r2SCAN+rVV10 shifted to the HSE06 gap predicts that K₃DyY₂Se₆ (space group C2/m, #12) (remark: 4f levels left out) has an energy at which direct absorption first reaches 1 per micrometre of 3.58 eV, a theoretical absorption onset energy minus bandgap of 0.84 eV, an energy at which direct absorption first reaches 10 per micrometre of 3.67 eV, a direct optical absorption coefficient α at λ = 589 nm of 0.00 per μm and a η_max of an ideal 0.5 μm thick solar cell (direct transitions only) of 0.7 %.
r2SCAN shifted to the HSE06 gap gives BaSm₂PtO₅ (space group P4/mbm, #127) (remark: 4f levels left out) an energy at which direct absorption first reaches 1 per micrometre of 4.01 eV, a theoretical absorption onset energy minus bandgap of 0.12 eV, an energy at which direct absorption first reaches 10 per micrometre of 4.33 eV, a direct optical absorption coefficient α at λ = 589 nm of 0.00 per μm and a η_max of an ideal 0.5 μm thick solar cell (direct transitions only) of 0.0 %.
r2SCAN+rVV10 shifted to the HSE06 gap gives Fr₅NpO₆ (space group C2/m, #12) an energy at which direct absorption first reaches 1 per micrometre of 4.21 eV, a theoretical absorption onset energy minus bandgap of 1.02 eV, an energy at which direct absorption first reaches 10 per micrometre of 4.46 eV, a direct optical absorption coefficient α at λ = 589 nm of 0.00 per μm and a η_max of an ideal 0.5 μm thick solar cell (direct transitions only) of 0.3 %.
r2SCAN shifted to the HSE06 gap predicts that KSb(PO₄)₂ (space group R3̄, #148) has an energy at which direct absorption first reaches 1 per micrometre of 5.56 eV, a theoretical absorption onset energy minus bandgap of 0.34 eV, an energy at which direct absorption first reaches 10 per micrometre of 5.88 eV, a direct optical absorption coefficient α at λ = 589 nm of 0.00 per μm and a η_max of an ideal 0.5 μm thick solar cell (direct transitions only) of 0.0 %.
r2SCAN+rVV10 shifted to the HSE06 gap predicts that CdV2O2F8 (space group P-1) has an energy at which direct absorption first reaches 1 per micrometre of 5.29 eV, a theoretical absorption onset energy minus bandgap of 0.04 eV, an energy at which direct absorption first reaches 10 per micrometre of 5.90 eV, a direct optical absorption coefficient α at λ = 589 nm of 0.00 per μm and a η_max of an ideal 0.5 μm thick solar cell (direct transitions only) of 0.0 %.
r2SCAN+rVV10 shifted to the HSE06 gap gives C₂₀H₁₅OPS₂ (space group P1̄, #2) an energy at which direct absorption first reaches 1 per micrometre of 3.15 eV, a theoretical absorption onset energy minus bandgap of 0.22 eV, an energy at which direct absorption first reaches 10 per micrometre of 3.32 eV, a direct optical absorption coefficient α at λ = 589 nm of 0.00 per μm and a η_max of an ideal 0.5 μm thick solar cell (direct transitions only) of 3.6 %.
r2SCAN shifted to the HSE06 gap gives YTaO4 (space group P21/c) an energy at which direct absorption first reaches 1 per micrometre of 5.55 eV, a theoretical absorption onset energy minus bandgap of 0.14 eV, an energy at which direct absorption first reaches 10 per micrometre of 5.74 eV, a direct optical absorption coefficient α at λ = 589 nm of 0.00 per μm and a η_max of an ideal 0.5 μm thick solar cell (direct transitions only) of 0.0 %.
r2SCAN+U shifted to the HSE06 gap predicts that Rb₂CrCl₅·H₂O (space group Pnma, #62) has an energy at which direct absorption first reaches 1 per micrometre of 4.33 eV, a theoretical absorption onset energy minus bandgap of 0.08 eV, an energy at which direct absorption first reaches 10 per micrometre of 4.77 eV, a direct optical absorption coefficient α at λ = 589 nm of 0.00 per μm and a η_max of an ideal 0.5 μm thick solar cell (direct transitions only) of 0.0 %.
r2SCAN shifted to the HSE06 gap predicts that Cs₂As₂O₅ (space group P1, #1) has an energy at which direct absorption first reaches 1 per micrometre of 5.47 eV, a theoretical absorption onset energy minus bandgap of 0.17 eV, an energy at which direct absorption first reaches 10 per micrometre of 5.59 eV, a direct optical absorption coefficient α at λ = 589 nm of 0.00 per μm and a η_max of an ideal 0.5 μm thick solar cell (direct transitions only) of 0.0 %.
r2SCAN shifted to the HSE06 gap predicts that Zr₄O₅N₂ (space group I4cm, #108) has an energy at which direct absorption first reaches 1 per micrometre of 4.07 eV, a theoretical absorption onset energy minus bandgap of 0.48 eV, an energy at which direct absorption first reaches 10 per micrometre of 4.43 eV, a direct optical absorption coefficient α at λ = 589 nm of 0.00 per μm and a η_max of an ideal 0.5 μm thick solar cell (direct transitions only) of 0.0 %.
r2SCAN shifted to the HSE06 gap predicts that GdSb₃O₉ (space group P2₁/m, #11) has an energy at which direct absorption first reaches 1 per micrometre of 3.75 eV, a theoretical absorption onset energy minus bandgap of 0.42 eV, an energy at which direct absorption first reaches 10 per micrometre of 4.72 eV, a direct optical absorption coefficient α at λ = 589 nm of 0.00 per μm and a η_max of an ideal 0.5 μm thick solar cell (direct transitions only) of 0.4 %.
r2SCAN+rVV10 shifted to the HSE06 gap predicts that RbCuMgS₂ (space group Cmme, #67) has an energy at which direct absorption first reaches 1 per micrometre of 3.57 eV, a theoretical absorption onset energy minus bandgap of 0.15 eV, an energy at which direct absorption first reaches 10 per micrometre of 4.40 eV, a direct optical absorption coefficient α at λ = 589 nm of 0.00 per μm and a η_max of an ideal 0.5 μm thick solar cell (direct transitions only) of 1.0 %.
r2SCAN+rVV10 shifted to the HSE06 gap gives C₈H₁₀N₂O₃ (space group Cc, #9) an energy at which direct absorption first reaches 1 per micrometre of 3.60 eV, a theoretical absorption onset energy minus bandgap of 0.00 eV, an energy at which direct absorption first reaches 10 per micrometre of 3.64 eV, a direct optical absorption coefficient α at λ = 589 nm of 0.00 per μm and a η_max of an ideal 0.5 μm thick solar cell (direct transitions only) of 0.9 %.
r2SCAN+rVV10 shifted to the HSE06 gap predicts that C₁₂H₈Br₂S (space group Pc, #7) has an energy at which direct absorption first reaches 1 per micrometre of 3.10 eV, a theoretical absorption onset energy minus bandgap of 0.02 eV, an energy at which direct absorption first reaches 10 per micrometre of 3.12 eV, a direct optical absorption coefficient α at λ = 589 nm of 0.00 per μm and a η_max of an ideal 0.5 μm thick solar cell (direct transitions only) of 3.5 %.
r2SCAN+rVV10 shifted to the HSE06 gap predicts that SrAl₂Te₂Se₂ (space group Cccm, #66) has an energy at which direct absorption first reaches 1 per micrometre of 3.64 eV, a theoretical absorption onset energy minus bandgap of 0.75 eV, an energy at which direct absorption first reaches 10 per micrometre of 3.87 eV, a direct optical absorption coefficient α at λ = 589 nm of 0.00 per μm and a η_max of an ideal 0.5 μm thick solar cell (direct transitions only) of 0.6 %.
r2SCAN+rVV10 shifted to the HSE06 gap predicts that C₄H₁₂BrP (space group P6₃mc, #186) has an energy at which direct absorption first reaches 1 per micrometre of 5.81 eV, a theoretical absorption onset energy minus bandgap of 0.11 eV, an energy at which direct absorption first reaches 10 per micrometre of 6.36 eV, a direct optical absorption coefficient α at λ = 589 nm of 0.00 per μm and a η_max of an ideal 0.5 μm thick solar cell (direct transitions only) of 0.0 %.
r2SCAN+U shifted to the HSE06 gap predicts that CdVO₃ (space group Pnma, #62) has an energy at which direct absorption first reaches 1 per micrometre of 2.91 eV, a theoretical absorption onset energy minus bandgap of 0.09 eV, an energy at which direct absorption first reaches 10 per micrometre of 3.93 eV, a direct optical absorption coefficient α at λ = 589 nm of 0.00 per μm and a η_max of an ideal 0.5 μm thick solar cell (direct transitions only) of 5.4 %.
r2SCAN shifted to the HSE06 gap gives Sr₅Ga₂F₁₆ (space group Ccce, #68) an energy at which direct absorption first reaches 1 per micrometre of 8.82 eV, a theoretical absorption onset energy minus bandgap of 0.11 eV, an energy at which direct absorption first reaches 10 per micrometre of 9.66 eV, a direct optical absorption coefficient α at λ = 589 nm of 0.00 per μm and a η_max of an ideal 0.5 μm thick solar cell (direct transitions only) of 0.0 %.
r2SCAN+rVV10 shifted to the HSE06 gap predicts that CsTlGeOSe₂ (space group C2/m, #12) has an energy at which direct absorption first reaches 1 per micrometre of 3.07 eV, a theoretical absorption onset energy minus bandgap of 0.19 eV, an energy at which direct absorption first reaches 10 per micrometre of 3.58 eV, a direct optical absorption coefficient α at λ = 589 nm of 0.00 per μm and a η_max of an ideal 0.5 μm thick solar cell (direct transitions only) of 4.0 %.
r2SCAN+U+rVV10 shifted to the HSE06 gap gives KNiAsCl₆ (space group P312, #149) an energy at which direct absorption first reaches 1 per micrometre of 4.63 eV, a theoretical absorption onset energy minus bandgap of 0.87 eV, an energy at which direct absorption first reaches 10 per micrometre of 4.70 eV, a direct optical absorption coefficient α at λ = 589 nm of 0.00 per μm and a η_max of an ideal 0.5 μm thick solar cell (direct transitions only) of 0.1 %.
r2SCAN+rVV10 shifted to the HSE06 gap predicts that Tl₂SmP₂S₇ (space group C2/c, #15) (remark: 4f levels left out) has an energy at which direct absorption first reaches 1 per micrometre of 3.54 eV, a theoretical absorption onset energy minus bandgap of 0.45 eV, an energy at which direct absorption first reaches 10 per micrometre of 3.94 eV, a direct optical absorption coefficient α at λ = 589 nm of 0.00 per μm and a η_max of an ideal 0.5 μm thick solar cell (direct transitions only) of 1.5 %.
r2SCAN shifted to the HSE06 gap predicts that MgTaNbO₆ (space group P3̄1c, #163) has an energy at which direct absorption first reaches 1 per micrometre of 5.07 eV, a theoretical absorption onset energy minus bandgap of 0.27 eV, an energy at which direct absorption first reaches 10 per micrometre of 5.14 eV, a direct optical absorption coefficient α at λ = 589 nm of 0.00 per μm and a η_max of an ideal 0.5 μm thick solar cell (direct transitions only) of 0.0 %.
r2SCAN shifted to the HSE06 gap with spin–orbit coupling predicts that RbTlGa₂Cl₈ (space group R3̄, #148) has an energy at which direct absorption first reaches 1 per micrometre of 5.95 eV, a theoretical absorption onset energy minus bandgap of 0.17 eV, an energy at which direct absorption first reaches 10 per micrometre of 5.95 eV, a direct optical absorption coefficient α at λ = 589 nm of 0.00 per μm and a η_max of an ideal 0.5 μm thick solar cell (direct transitions only) of 0.0 %.
r2SCAN+U shifted to the HSE06 gap predicts that FeZrF6 (space group P-1) has an energy at which direct absorption first reaches 1 per micrometre of 4.27 eV, a theoretical absorption onset energy minus bandgap of 0.35 eV, an energy at which direct absorption first reaches 10 per micrometre of 4.39 eV, a direct optical absorption coefficient α at λ = 589 nm of 0.00 per μm and a η_max of an ideal 0.5 μm thick solar cell (direct transitions only) of 0.0 %.
r2SCAN+rVV10 shifted to the HSE06 gap predicts that ordered RbI₀.₁₂₅Br₀.₅Cl₀.₃₇₅ (space group R3̄m, #166) has an energy at which direct absorption first reaches 1 per micrometre of 5.42 eV, a theoretical absorption onset energy minus bandgap of 0.10 eV, an energy at which direct absorption first reaches 10 per micrometre of 6.40 eV, a direct optical absorption coefficient α at λ = 589 nm of 0.00 per μm and a η_max of an ideal 0.5 μm thick solar cell (direct transitions only) of 0.0 %.
r2SCAN+U shifted to the HSE06 gap predicts that Y₃VO₆ (space group R3̄, #148) has an energy at which direct absorption first reaches 1 per micrometre of 3.20 eV, a theoretical absorption onset energy minus bandgap of 0.11 eV, an energy at which direct absorption first reaches 10 per micrometre of 5.80 eV, a direct optical absorption coefficient α at λ = 589 nm of 0.00 per μm and a η_max of an ideal 0.5 μm thick solar cell (direct transitions only) of 1.6 %.
r2SCAN+rVV10 shifted to the HSE06 gap predicts that Cs₂LiCl₃ (space group Cmcm, #63) has an energy at which direct absorption first reaches 1 per micrometre of 6.71 eV, a theoretical absorption onset energy minus bandgap of 0.08 eV, an energy at which direct absorption first reaches 10 per micrometre of 7.42 eV, a direct optical absorption coefficient α at λ = 589 nm of 0.00 per μm and a η_max of an ideal 0.5 μm thick solar cell (direct transitions only) of 0.0 %.
r2SCAN shifted to the HSE06 gap gives CsRbGa₂As₂O₇ (space group Imm2, #44) an energy at which direct absorption first reaches 1 per micrometre of 5.10 eV, a theoretical absorption onset energy minus bandgap of 0.15 eV, an energy at which direct absorption first reaches 10 per micrometre of 5.60 eV, a direct optical absorption coefficient α at λ = 589 nm of 0.00 per μm and a η_max of an ideal 0.5 μm thick solar cell (direct transitions only) of 0.0 %.
r2SCAN+rVV10 shifted to the HSE06 gap predicts that CsLiSnBr6 (space group P312) has an energy at which direct absorption first reaches 1 per micrometre of 3.22 eV, a theoretical absorption onset energy minus bandgap of 0.07 eV, an energy at which direct absorption first reaches 10 per micrometre of 3.41 eV, a direct optical absorption coefficient α at λ = 589 nm of 0.00 per μm and a η_max of an ideal 0.5 μm thick solar cell (direct transitions only) of 2.7 %.
r2SCAN shifted to the HSE06 gap with spin–orbit coupling gives Ba₂IBrF₂ (space group P4mm, #99) an energy at which direct absorption first reaches 1 per micrometre of 5.50 eV, a theoretical absorption onset energy minus bandgap of 0.37 eV, an energy at which direct absorption first reaches 10 per micrometre of 6.37 eV, a direct optical absorption coefficient α at λ = 589 nm of 0.00 per μm and a η_max of an ideal 0.5 μm thick solar cell (direct transitions only) of 0.0 %.
r2SCAN+rVV10 shifted to the HSE06 gap gives CsCeTiS4 (space group P21/m) an energy at which direct absorption first reaches 1 per micrometre of 3.19 eV, a theoretical absorption onset energy minus bandgap of 0.02 eV, an energy at which direct absorption first reaches 10 per micrometre of 4.94 eV, a direct optical absorption coefficient α at λ = 589 nm of 0.00 per μm and a η_max of an ideal 0.5 μm thick solar cell (direct transitions only) of 1.8 %.
r2SCAN+U shifted to the HSE06 gap predicts that BiFeO₃ (space group R3m, #160) has an energy at which direct absorption first reaches 1 per micrometre of 3.89 eV, a theoretical absorption onset energy minus bandgap of 0.27 eV, an energy at which direct absorption first reaches 10 per micrometre of 4.13 eV, a direct optical absorption coefficient α at λ = 589 nm of 0.00 per μm and a η_max of an ideal 0.5 μm thick solar cell (direct transitions only) of 0.2 %.